Calculated properties

uranium oxysulphide (space group No. 198) by r2SCAN → m*_DOS (electrons) 6.5 mₑ, conduction band effective density of states Nc at 300 K 4.2e+20 cm⁻³, energy separation to the next conduction band of the same spin 0.00 eV, energy separation to the opposite-spin conduction band minimum 0.81 eV, hole effective mass 7.5 mₑ, hole DOS mass mdh 6.9 mₑ
ScFe3Co8Ga4 (space group No. 166) by r2SCAN → occupation n_4s per Ga atom 1.2, normalized first moment of the occupied Ga 4s projected density of states about EF -7.56 eV, occupation n_4p per Ga atom 2.7, normalized first moment of the occupied Ga 4p projected density of states about EF -3.74 eV
V3CrRh6 (space group No. 11) by r2SCAN → ΔHf -0.36 eV/atom
Fe3SnV2(PO4)6 (space group No. 1) by r2SCAN+U → d ln M/d ln V 0.11, bulk modulus 149 GPa
C2H6N4S (space group C2/c) by HSE06 → calculated energy gap 4.24 eV
Ca2MnGa3 (space group No. 63) by r2SCAN → Bader partial charge averaged over Ca sites 1.29 e, Bader partial charge averaged over Mn sites 0.08 e, Bader partial charge averaged over Ga sites -0.89 e
Tl3PaPu3Se8 (space group No. 166) by r2SCAN+rVV10 → dNN(Pa–Se) 2.86 Å, dNN(Pu–Se) 2.91 Å, dNN(Tl–Se) 3.30 Å
Tl2AgCuS2 (space group No. 72) by HSE06 → calculated energy gap 0.94 eV